Relaxed structures from a DFT study of SiH3SiH2 adsorbed on Si-terminated TaSi2(10-12) precovered with 3.9 N(CH3)2 per nm²

They can include metastable forms and reference structures, such as a clean host or a free molecule. Learned potentials proposed many of the starting structures, and made any amorphous part.

A slab (C12H41N6Si62Ta27), relaxed in rev-vdW-DF2 with the first 45 atoms held:
148
Lattice="14.3049 0 0 -4.6427 10.6756 0 0 0 25" pbc="T T F"
Si 10.787 1.638 6
Si 6.519 2.264 6.038
Si -0.298 5.197 6
Si 9.74 5.822 6.038
Si 2.923 8.755 6
Si -1.344 9.381 6.038
Si 13.721 0.529 6.488
Si 2.636 4.087 6.488
Si 5.857 7.646 6.488
Ta 8.317 0.564 6.88
Si 4.068 1.101 6.86
Ta 11.538 4.123 6.88
Si 7.289 4.66 6.86
Ta 0.454 7.681 6.88
Si 10.509 8.218 6.86
Ta 0.257 3.004 7.31
Ta 3.478 6.563 7.31
Ta 6.698 10.121 7.31
Ta 1.67 0.107 7.74
Ta 4.891 3.665 7.74
Ta 8.112 7.224 7.74
Si 9.069 3.049 7.759
Si -2.015 6.607 7.759
Si 1.205 10.166 7.759
Si 12.182 1.921 8.132
Si 1.098 5.48 8.132
Si 4.319 9.038 8.132
Si 6.761 2.045 8.581
Si 2.493 2.671 8.62
Si 9.981 5.604 8.581
Si 5.714 6.229 8.62
Si -1.103 9.162 8.581
Si 8.935 9.788 8.62
Si 9.695 0.936 9.069
Si -1.389 4.494 9.069
Si 1.831 8.053 9.069
Si 0.042 1.508 9.442
Si 3.263 5.067 9.442
Si 6.483 8.625 9.442
Ta 4.291 0.971 9.461
Ta 7.512 4.53 9.461
Ta 10.733 8.088 9.461
Ta 10.536 3.411 9.891
Ta -0.548 6.97 9.891
Ta 2.672 10.528 9.891
Ta 11.946 0.502 10.313
Si 5.051 3.441 10.288
Ta 0.867 4.08 10.336
Si 8.249 7 10.287
Ta 4.073 7.637 10.277
Si -2.833 10.558 10.359
Si 8.173 2.307 10.718
Si 11.412 5.872 10.705
Si 0.325 9.417 10.715
Si 2.747 2.493 11.125
Si 9.212 9.597 11.129
Si 12.792 3.057 11.156
Si 5.908 6.041 11.21
Si 1.669 6.635 11.182
Si 4.906 10.177 11.197
Si 5.707 1.34 11.735
Si 8.865 4.921 11.714
Si -2.198 8.503 11.738
Ta 3.51 5.002 11.993
Ta 6.758 8.524 12.033
Ta 0.27 1.359 12.126
Si 10.312 1.942 12.162
Si -0.751 5.454 12.227
Si 2.483 9.025 12.203
Ta 3.369 0.308 12.363
Ta 6.51 3.821 12.354
Ta 9.667 7.357 12.364
Si 12.082 0.319 12.935
Ta 7.944 0.827 12.888
Ta 11.103 4.42 12.863
Si 4.322 7.482 12.857
Ta 0.074 7.936 12.882
Si 1.165 3.979 12.982
Si 4.115 2.769 13.109
Si 7.288 6.202 13.18
Si 12.8 2.68 13.542
Si -2.403 6.81 13.541
Si 8.73 3.211 13.579
Si 0.899 10.317 13.595
Si 9.166 9.48 13.697
Si 2.012 6.37 13.853
Si 5.082 9.732 13.864
H 0.502 1.035 13.965
Si 2.036 1.751 14.079
H 2.753 0.224 14.167
N 6.595 0.493 14.841
N 9.853 3.964 14.842
N -1.26 7.413 14.839
H 5.747 2.454 14.889
H -0.5 5.433 15.139
H 8.975 5.884 15.073
H 5.394 7.053 15.093
H -2.255 9.269 15.117
H 10.633 2.015 15.176
H 3.541 4.322 15.198
H 2.804 9.31 15.419
N 9.194 9.763 15.433
N 2.475 6.107 15.533
N 5.429 9.133 15.508
H 13.697 1.2 15.62
C 6.121 1.682 15.573
C 10.393 2.923 15.745
C 9.381 5.073 15.689
C -0.92 6.265 15.719
C -1.66 8.549 15.69
H 9.835 7.813 15.844
H 12.178 0.344 15.892
C 5.718 7.757 15.872
C 2.382 10.212 15.874
C 13.266 0.278 16.044
C 3.327 5.034 16.005
H 6.968 2.117 16.134
H 6.796 7.581 16.051
H -0.763 9.063 16.077
H 11.311 3.293 16.233
H -1.827 5.91 16.244
H 1.435 7.78 16.249
H 5.322 1.41 16.286
H 10.229 5.467 16.275
H 9.921 0.346 16.441
Si 1.98 1.769 16.437
H 8.594 4.728 16.387
H 4.297 5.411 16.385
C 9.39 8.669 16.368
H 7.783 0.016 16.505
H 9.645 2.673 16.523
H -0.196 6.58 16.477
H -2.256 8.193 16.546
H 1.526 9.937 16.519
C 2.135 7.016 16.606
C 5.45 9.968 16.696
H 2.836 4.496 16.837
H 5.181 7.496 16.802
H 8.441 8.333 16.829
H 1.666 0.418 16.997
H 3.334 2.134 16.952
H 0.993 2.75 16.992
H 3.032 7.532 17.004
H 13.47 0.285 17.127
H 10.067 8.973 17.188
H 6.417 9.892 17.224
H 4.674 9.65 17.421
H 1.674 6.474 17.456

A slab (C12H41N6Si62Ta27), relaxed in rev-vdW-DF2 with the first 45 atoms held:
148
Lattice="14.3049 0 0 -4.6427 10.6756 0 0 0 25" pbc="T T F"
Si 10.787 1.638 6
Si 6.519 2.264 6.038
Si -0.298 5.197 6
Si 9.74 5.822 6.038
Si 2.923 8.755 6
Si -1.344 9.381 6.038
Si 13.721 0.529 6.488
Si 2.636 4.087 6.488
Si 5.857 7.646 6.488
Ta 8.317 0.564 6.88
Si 4.068 1.101 6.86
Ta 11.538 4.123 6.88
Si 7.289 4.66 6.86
Ta 0.454 7.681 6.88
Si 10.509 8.218 6.86
Ta 0.257 3.004 7.31
Ta 3.478 6.563 7.31
Ta 6.698 10.121 7.31
Ta 1.67 0.107 7.74
Ta 4.891 3.665 7.74
Ta 8.112 7.224 7.74
Si 9.069 3.049 7.759
Si -2.015 6.607 7.759
Si 1.205 10.166 7.759
Si 12.182 1.921 8.132
Si 1.098 5.48 8.132
Si 4.319 9.038 8.132
Si 6.761 2.045 8.581
Si 2.493 2.671 8.62
Si 9.981 5.604 8.581
Si 5.714 6.229 8.62
Si -1.103 9.162 8.581
Si 8.935 9.788 8.62
Si 9.695 0.936 9.069
Si -1.389 4.494 9.069
Si 1.831 8.053 9.069
Si 0.042 1.508 9.442
Si 3.263 5.067 9.442
Si 6.483 8.625 9.442
Ta 4.291 0.971 9.461
Ta 7.512 4.53 9.461
Ta 10.733 8.088 9.461
Ta 10.536 3.411 9.891
Ta -0.548 6.97 9.891
Ta 2.672 10.528 9.891
Ta 11.947 0.528 10.289
Si 5.041 3.463 10.301
Ta 0.861 4.087 10.294
Si 8.284 6.989 10.33
Ta 4.087 7.64 10.301
Si -2.837 10.567 10.292
Si 8.19 2.309 10.701
Si 11.392 5.872 10.724
Si 0.324 9.433 10.69
Si 12.772 3.079 11.166
Si 5.917 6.025 11.204
Si 1.698 6.634 11.166
Si 9.102 9.559 11.211
Si 4.92 10.194 11.156
Si 2.667 2.502 11.31
Si 5.687 1.352 11.722
Si -2.173 8.491 11.683
Si 8.875 4.889 11.754
Ta 0.271 1.424 12.025
Ta 3.522 4.979 11.977
Ta 6.723 8.516 12.004
Si -0.679 5.448 12.212
Si 2.48 9.007 12.162
Ta 3.292 0.245 12.331
Si 10.373 1.894 12.263
Ta 6.527 3.796 12.338
Ta 9.72 7.353 12.509
Ta 7.939 0.81 12.828
Ta 0.092 7.975 12.815
Si 12.178 0.309 12.897
Si 1.138 3.916 12.911
Ta 11.168 4.461 12.892
Si 4.285 7.478 12.926
Si -3.747 9.851 13.106
Si 7.227 6.234 13.209
Si 4.168 2.751 13.3
Si -2.203 6.861 13.463
Si 0.897 10.359 13.547
Si 8.739 3.184 13.667
Si 12.873 2.676 13.812
Si 1.923 6.225 13.818
Si 5.111 9.796 13.751
H 9.363 7.506 14.381
H 11.131 4.6 14.74
N 6.755 0.241 14.822
Si 9.987 5.976 14.804
N -1.217 7.619 14.796
H -2.029 9.58 14.908
N 3.983 2.761 15.043
H 2.511 8.848 15.029
H 2.597 1.186 15.13
H 0.243 0.81 15.185
H 6.375 2.276 15.169
H 5.153 4.5 15.239
H -0.513 5.68 15.247
H 6.191 7.626 15.435
N 5.562 9.64 15.442
N 13.183 2.385 15.517
N 2.274 5.782 15.518
H 1.107 4.021 15.57
C -1.677 8.782 15.572
H 9.768 1.007 15.737
C 6.649 1.383 15.728
Si 8.593 4.347 15.711
C 2.405 9.736 15.66
C 3.289 1.73 15.791
C -0.734 6.622 15.762
H 3.693 7.313 15.835
C 4.645 3.756 15.872
H 10.772 6.594 15.932
C -0.263 1.324 16.014
C 6.358 8.559 15.993
H 7.447 8.784 15.952
C 10.339 0.192 16.21
H 3.975 0.991 16.248
H 7.628 1.55 16.208
H 11.983 3.961 16.243
H 0.179 7.005 16.24
H -0.827 9.175 16.158
H 3.336 9.883 16.223
H 11.394 0.517 16.261
C 1.566 4.753 16.254
H -2.491 8.496 16.262
H 7.282 4.628 16.38
C 2.989 6.687 16.402
H 1.571 9.57 16.369
H 5.914 1.188 16.529
H 5.395 3.305 16.542
H 3.932 4.282 16.513
H -1.499 6.431 16.535
H 13.466 0.569 16.585
H 2.699 2.175 16.61
C 12.589 3.128 16.614
H 0.504 1.736 16.696
H 9.48 3.725 16.768
H 2.247 4.213 16.933
H 0.768 5.159 16.905
H 2.314 7.353 16.981
H 3.577 6.115 17.143
H 6.086 8.385 17.051
H 9.974 0.056 17.247
H 11.938 2.48 17.233
H -0.929 3.534 17.279

A slab (C12H41N6Si62Ta27), relaxed in rev-vdW-DF2 with the first 45 atoms held:
148
Lattice="14.3049 0 0 -4.6427 10.6756 0 0 0 25" pbc="T T F"
Si 10.787 1.638 6
Si 6.519 2.264 6.038
Si -0.298 5.197 6
Si 9.74 5.822 6.038
Si 2.923 8.755 6
Si -1.344 9.381 6.038
Si 13.721 0.529 6.488
Si 2.636 4.087 6.488
Si 5.857 7.646 6.488
Ta 8.317 0.564 6.88
Si 4.068 1.101 6.86
Ta 11.538 4.123 6.88
Si 7.289 4.66 6.86
Ta 0.454 7.681 6.88
Si 10.509 8.218 6.86
Ta 0.257 3.004 7.31
Ta 3.478 6.563 7.31
Ta 6.698 10.121 7.31
Ta 1.67 0.107 7.74
Ta 4.891 3.665 7.74
Ta 8.112 7.224 7.74
Si 9.069 3.049 7.759
Si -2.015 6.607 7.759
Si 1.205 10.166 7.759
Si 12.182 1.921 8.132
Si 1.098 5.48 8.132
Si 4.319 9.038 8.132
Si 6.761 2.045 8.581
Si 2.493 2.671 8.62
Si 9.981 5.604 8.581
Si 5.714 6.229 8.62
Si -1.103 9.162 8.581
Si 8.935 9.788 8.62
Si 9.695 0.936 9.069
Si -1.389 4.494 9.069
Si 1.831 8.053 9.069
Si 0.042 1.508 9.442
Si 3.263 5.067 9.442
Si 6.483 8.625 9.442
Ta 4.291 0.971 9.461
Ta 7.512 4.53 9.461
Ta 10.733 8.088 9.461
Ta 10.536 3.411 9.891
Ta -0.548 6.97 9.891
Ta 2.672 10.528 9.891
Ta 11.947 0.502 10.321
Si 5.052 3.449 10.293
Ta 0.869 4.075 10.331
Si 8.248 6.998 10.287
Ta 4.075 7.635 10.286
Si -2.836 10.56 10.352
Si 8.172 2.309 10.723
Si 11.413 5.867 10.705
Si 0.327 9.424 10.694
Si 2.764 2.502 11.144
Si 9.215 9.593 11.128
Si 12.792 3.054 11.159
Si 5.912 6.036 11.212
Si 1.684 6.624 11.161
Si 4.903 10.178 11.187
Si 5.698 1.353 11.741
Si 8.858 4.914 11.729
Si -2.207 8.503 11.724
Ta 3.523 4.985 11.977
Ta 0.281 1.364 12.131
Ta 6.75 8.525 12.06
Si 10.313 1.941 12.169
Si -0.765 5.454 12.208
Si 2.488 9.01 12.187
Ta 3.367 0.303 12.344
Ta 6.509 3.815 12.375
Ta 9.674 7.345 12.356
Ta 0.059 7.94 12.826
Si 12.106 0.322 12.945
Ta 7.941 0.815 12.89
Ta 11.11 4.42 12.867
Si 4.317 7.49 12.887
Si 1.177 3.991 12.962
Si 4.119 2.78 13.175
Si 7.259 6.199 13.2
Si 0.899 10.305 13.528
Si 12.81 2.681 13.553
Si 8.734 3.205 13.604
Si -2.385 6.817 13.556
Si 9.172 9.452 13.685
Si 2.029 6.37 13.777
Si 5.166 9.903 13.858
H 0.504 1.025 13.967
H 2.769 0.215 14.144
Si 2.048 1.729 14.097
N 9.871 4.002 14.837
N -1.208 7.503 14.799
N 6.571 0.281 14.882
H 8.995 5.931 15.032
H 5.816 2.261 15.082
H -0.508 5.529 15.14
H -2.302 9.3 15.074
H 10.682 2.076 15.235
H 2.633 8.981 15.236
H 6.629 7.821 15.378
N 9.265 9.671 15.423
N 2.473 6.063 15.475
H 3.991 7.517 15.543
C -1.59 8.667 15.614
N 5.49 9.594 15.574
H 13.72 1.097 15.683
C 6.142 1.422 15.709
H 1.176 4.418 15.728
C 9.406 5.131 15.66
C -0.72 6.444 15.708
H 10.189 7.822 15.724
C 10.445 3.006 15.768
C 2.186 9.811 15.791
H -0.703 9.272 15.857
H 12.232 0.192 15.967
H 4.534 5.874 15.978
C 3.689 6.595 16.05
C 13.324 0.151 16.092
H 9.121 0.654 16.194
H 11.371 3.408 16.213
H 2.879 4.12 16.18
C 2.064 4.874 16.183
H 10.263 5.537 16.225
H 0.201 6.781 16.206
C 6.244 8.499 16.153
H 1.243 9.461 16.246
H 6.992 1.768 16.325
C 9.631 8.572 16.299
H 5.317 1.131 16.383
H 8.627 4.803 16.375
Si 2.036 1.587 16.464
H -1.489 6.214 16.471
H 9.722 2.787 16.576
H -2.048 8.333 16.558
H 2.849 10.115 16.603
C 5.121 10.544 16.608
H 8.76 8.059 16.747
H 7.091 8.889 16.737
H 1.83 0.183 16.933
H 5.624 7.917 16.86
H 3.377 2.009 16.97
H 10.653 0.35 17.061
H 1.004 2.432 17.136
H 3.536 6.832 17.122
H 10.266 8.931 17.127
H 13.561 0.13 17.168
H 1.831 5.098 17.243
H 4.592 10.036 17.438

A slab (C12H41N6Si62Ta27), relaxed in rev-vdW-DF2 with the first 45 atoms held:
148
Lattice="14.3049 0 0 -4.6427 10.6756 0 0 0 25" pbc="T T F"
Si 10.787 1.638 6
Si 6.519 2.264 6.038
Si -0.298 5.197 6
Si 9.74 5.822 6.038
Si 2.923 8.755 6
Si -1.344 9.381 6.038
Si 13.721 0.529 6.488
Si 2.636 4.087 6.488
Si 5.857 7.646 6.488
Ta 8.317 0.564 6.88
Si 4.068 1.101 6.86
Ta 11.538 4.123 6.88
Si 7.289 4.66 6.86
Ta 0.454 7.681 6.88
Si 10.509 8.218 6.86
Ta 0.257 3.004 7.31
Ta 3.478 6.563 7.31
Ta 6.698 10.121 7.31
Ta 1.67 0.107 7.74
Ta 4.891 3.665 7.74
Ta 8.112 7.224 7.74
Si 9.069 3.049 7.759
Si -2.015 6.607 7.759
Si 1.205 10.166 7.759
Si 12.182 1.921 8.132
Si 1.098 5.48 8.132
Si 4.319 9.038 8.132
Si 6.761 2.045 8.581
Si 2.493 2.671 8.62
Si 9.981 5.604 8.581
Si 5.714 6.229 8.62
Si -1.103 9.162 8.581
Si 8.935 9.788 8.62
Si 9.695 0.936 9.069
Si -1.389 4.494 9.069
Si 1.831 8.053 9.069
Si 0.042 1.508 9.442
Si 3.263 5.067 9.442
Si 6.483 8.625 9.442
Ta 4.291 0.971 9.461
Ta 7.512 4.53 9.461
Ta 10.733 8.088 9.461
Ta 10.536 3.411 9.891
Ta -0.548 6.97 9.891
Ta 2.672 10.528 9.891
Ta 11.947 0.528 10.279
Si 5.036 3.468 10.331
Ta 0.869 4.083 10.299
Si 8.276 7.007 10.32
Ta 4.089 7.638 10.276
Si -2.831 10.56 10.297
Si 8.16 2.303 10.722
Si 11.397 5.865 10.685
Si 0.316 9.419 10.709
Si 12.806 3.104 11.178
Si 5.89 5.998 11.223
Si 1.686 6.633 11.185
Si 9.118 9.547 11.191
Si 4.902 10.202 11.152
Si 2.66 2.469 11.288
Si 8.831 4.876 11.682
Si -2.171 8.456 11.707
Si 5.679 1.347 11.783
Ta 0.267 1.404 12.024
Ta 3.493 4.972 11.981
Ta 6.693 8.545 11.999
Si 10.424 1.85 12.161
Si -0.652 5.42 12.18
Si 2.48 9.022 12.154
Ta 3.301 0.202 12.339
Ta 6.503 3.793 12.484
Ta 9.73 7.325 12.49
Ta 11.104 4.427 12.811
Si 4.325 7.562 12.849
Si 12.211 0.285 12.854
Ta 7.97 0.816 12.896
Ta 0.097 7.94 12.878
Si 1.167 3.946 12.967
Si -3.757 9.824 13.108
Si 7.281 6.394 13.195
Si 4.08 2.755 13.29
Si -2.229 6.74 13.431
Si 8.849 3.171 13.639
Si 0.926 10.296 13.577
Si 12.798 2.578 13.764
Si 5.297 10.025 13.813
Si 2.273 6.633 13.908
H 5.972 3.732 14.272
H 12.015 4.024 14.343
H 9.6 7.316 14.406
H 2.682 0.585 14.648
Si 9.633 5.602 14.6
Si 7.347 4.759 14.808
N -1.31 7.409 14.836
N 6.742 0.245 14.867
N 3.646 2.436 14.963
H -2.288 9.28 15.013
H 4.975 6.869 15.112
H 2.809 8.923 15.075
H 0.215 0.847 15.175
H -0.441 5.51 15.227
H 6.98 8.114 15.237
H 5.997 2.182 15.275
C 3.225 1.144 15.44
N 13.035 2.307 15.488
N 5.814 9.853 15.484
H 4.032 4.385 15.602
N 2.95 6.43 15.554
C -1.865 8.499 15.652
C 2.511 9.768 15.701
H 4.048 0.5 15.804
C 6.491 1.361 15.792
C -0.932 6.332 15.767
C 6.879 8.969 15.919
H 7.86 9.488 15.945
H 9.576 1.026 15.988
C -0.224 1.44 15.988
C 3.801 3.403 16.027
H 10.064 5.783 16.037
C 4.286 6.825 15.968
H 7.451 1.716 16.202
H 11.629 3.712 16.217
H 6.796 4.722 16.199
H 2.501 1.255 16.267
H -1.827 5.947 16.283
H -2.663 8.121 16.317
H -1.06 8.935 16.269
H 1.669 9.452 16.348
H 3.354 10.057 16.34
C 10.259 0.275 16.415
H 0.583 2.041 16.456
H 1.332 5.422 16.46
H -0.25 6.745 16.519
H 4.299 7.82 16.452
H 11.218 0.78 16.621
H 5.86 1.03 16.638
C 12.473 3.105 16.565
H 2.858 3.493 16.597
H 4.596 3.12 16.746
C 2.141 6.115 16.717
H 4.7 6.095 16.689
H 13.692 0.747 16.759
H 6.672 8.582 16.936
H -1.068 3.775 17.008
H 1.704 7.018 17.192
H 12.112 2.45 17.38
H 5.207 10.596 17.383
H 2.764 5.624 17.483

A slab (C12H36N6Si60Ta27), relaxed in rev-vdW-DF2 with the first 45 atoms held:
141
Lattice="14.3049 0 0 -4.6427 10.6756 0 0 0 25" pbc="T T F"
Si 10.787 1.638 6
Si 6.519 2.264 6.038
Si -0.298 5.197 6
Si 9.74 5.822 6.038
Si 2.923 8.755 6
Si -1.344 9.381 6.038
Si 13.721 0.529 6.488
Si 2.636 4.087 6.488
Si 5.857 7.646 6.488
Ta 8.317 0.564 6.88
Si 4.068 1.101 6.86
Ta 11.538 4.123 6.88
Si 7.289 4.66 6.86
Ta 0.454 7.681 6.88
Si 10.509 8.218 6.86
Ta 0.257 3.004 7.31
Ta 3.478 6.563 7.31
Ta 6.698 10.121 7.31
Ta 1.67 0.107 7.74
Ta 4.891 3.665 7.74
Ta 8.112 7.224 7.74
Si 9.069 3.049 7.759
Si -2.015 6.607 7.759
Si 1.205 10.166 7.759
Si 12.182 1.921 8.132
Si 1.098 5.48 8.132
Si 4.319 9.038 8.132
Si 6.761 2.045 8.581
Si 2.493 2.671 8.62
Si 9.981 5.604 8.581
Si 5.714 6.229 8.62
Si -1.103 9.162 8.581
Si 8.935 9.788 8.62
Si 9.695 0.936 9.069
Si -1.389 4.494 9.069
Si 1.831 8.053 9.069
Si 0.042 1.508 9.442
Si 3.263 5.067 9.442
Si 6.483 8.625 9.442
Ta 4.291 0.971 9.461
Ta 7.512 4.53 9.461
Ta 10.733 8.088 9.461
Ta 10.536 3.411 9.891
Ta -0.548 6.97 9.891
Ta 2.672 10.528 9.891
Ta 11.944 0.518 10.287
Si 5.048 3.438 10.298
Ta 0.863 4.084 10.292
Si 8.256 6.999 10.287
Ta 4.082 7.643 10.295
Si -2.811 10.577 10.3
Si 8.173 2.308 10.722
Si 11.406 5.869 10.701
Si 0.317 9.424 10.719
Si 12.764 3.062 11.13
Si 2.7 2.481 11.21
Si 5.902 6.033 11.231
Si 1.685 6.635 11.188
Si 4.914 10.189 11.189
Si 9.114 9.627 11.3
Si 5.688 1.36 11.736
Si 8.877 4.916 11.719
Si -2.157 8.468 11.733
Ta 0.31 1.44 11.967
Ta 3.514 4.967 12
Ta 6.74 8.524 11.996
Si 10.356 1.912 12.196
Si -0.73 5.465 12.189
Si 2.483 9.024 12.202
Ta 9.73 7.367 12.326
Ta 3.311 0.265 12.352
Ta 6.513 3.819 12.37
Si 12.165 0.316 12.927
Ta 7.947 0.824 12.884
Si 1.105 3.922 12.896
Ta 11.12 4.424 12.859
Si 4.295 7.448 12.898
Ta 0.082 7.926 12.893
Si 4.097 2.68 13.165
Si 7.337 6.26 13.168
Si -3.724 9.899 13.281
Si 12.952 2.741 13.514
Si 8.755 3.203 13.593
Si -2.361 6.808 13.562
Si 0.887 10.349 13.574
Si 1.908 6.199 13.833
Si 5.062 9.676 13.828
N 6.616 0.449 14.849
N 9.895 3.995 14.832
N -1.197 7.383 14.872
H 5.844 2.435 14.979
N -4.098 10.017 14.99
H -0.636 5.331 15.128
H 8.936 5.88 15.051
H 1.448 1.233 15.195
H 10.777 2.097 15.189
H 2.76 3.741 15.228
H 9.325 8.119 15.155
H -1.716 9.417 15.211
H 5.532 7.125 15.259
H 2.748 9.204 15.307
N 2.285 5.777 15.505
N 5.49 9.225 15.487
C 6.17 1.617 15.632
C 0.776 0.558 15.746
C 10.486 2.994 15.746
C 9.407 5.107 15.669
C -0.905 6.206 15.732
C 9.373 9.075 15.7
C -1.462 8.518 15.777
H 8.338 9.452 15.797
C 2.394 10.102 15.823
H -0.172 1.105 15.944
C 2.884 4.542 15.97
C 5.853 7.905 15.966
H 6.943 7.788 16.123
H 9.872 0.514 16.158
H 7.018 1.983 16.239
H 11.384 3.418 16.227
H 3.972 4.65 16.168
H 10.257 5.56 16.208
H 1.691 7.656 16.214
H 5.336 1.343 16.306
H -1.796 5.96 16.34
H 8.666 4.743 16.406
H -0.08 6.44 16.413
H -0.551 8.715 16.368
H 3.205 10.498 16.449
H 9.755 2.718 16.53
C 2.279 6.791 16.54
H -2.285 8.28 16.476
H 1.547 9.837 16.484
C 5.68 10.249 16.494
H 1.236 0.319 16.726
H 9.765 8.884 16.719
H 6.751 10.443 16.71
H 3.3 7.141 16.789
H 2.398 4.217 16.911
H 5.359 7.708 16.937
H 1.833 6.395 17.474
H 5.203 9.955 17.451
